Simulation summary

formula & case & method & remark & ¹⁷O QCC (C_Q) [MHz] \\
\hline
amorphous InGaZnO$_4$ with a low mass density of 5.24 g cm⁻³ & O atom (bonded to 2 In and 1 Zn; to 3 In and 1 Zn without the defect; 2.47 Å from the defect) at an O vacancy holding two H (charge +2; as one H on metal and a hydroxyl; the missing O was bonded to 2 In and 2 Zn; nearest metals In at 2.0 Å, In at 2.2 Å, Zn at 2.2 Å, Zn at 2.3 Å and Ga at 3.4 Å) & HSE06 on r2SCAN geometries & such values missed their lab check; a learned potential made the glass & 2.75 \\